NH4Li2Be2F7 [Pnma] was studied in DFT (r2SCAN), where its density equals 2.08 g/cm^3. In experiments on GaLaO3 (perovskite, Pnma), the density is 7.208 g/cm³ (from unit-cell volume). Within DFT (r2SCAN), GaLaO₃ [Imma] is found to have a density of 7.23 g/cm^3. Within DFT (r2SCAN), La2NiIr3Sb4 [P-4m2] is found to have a density of 10.7 g/cm^3. In₈Ca [I4/mmm] was studied in DFT (r2SCAN) (remark: elastically unstable), where its density equals 6.71 g/cm^3.